First-principles data

[EAM (force field)] TiWMoNi (F-43m): isotropic shear modulus μ (Hill approximation) = 74.91 GPa, polycrystalline Young's modulus (Hill) = 198.6 GPa, C11 = 255.9 GPa, C12 = 156.8 GPa, C44 = 98.86 GPa, ν_VRH = 0.326